PBEsol predicts that Mg2Zn2CdS2Te3 [Cm] has a hole mass (harmonic mean over directions) of 0.442 m_e, a shear modulus (Hill average) of 17.86 GPa, a Young's modulus (Hill average) of 47.73 GPa, a highest zone-centre vibration of the computed cell of 341.9 cm⁻¹, an energy of mixing from Mg2Cd3S2Te3 and Mg2Zn3S2Te3 in the Imm2 structure of 0.003 meV/atom and a Poisson's ratio (Hill average) of 0.336.